Simulation summary

[r²SCAN] MnLaSbO₆ [P312], (112̄0)-oriented surface, 5.1 Å film: electron affinity = 4.96 eV
[SG4] InBi₂O₄F [C2/m], (010)-oriented surface, 8.5 Å film: electron affinity = 3.72 eV